PBEsol gives Pd2AuSn [No. 123] an elastic constant C13 of 154.9 GPa, an elastic constant C33 of 194.8 GPa, an elastic constant C44 of 53.23 GPa, a Poisson's ratio (Hill average) of 0.396, a longitudinal speed of sound in a polycrystal of 4.021 km/s and a transverse speed of sound in a polycrystal of 1.666 km/s. EAM (force field) gives CoCu3Al6 [No. 156] (under uniaxial strain of -1% in the [1-100] direction) a volume of 16 Å³ per atom.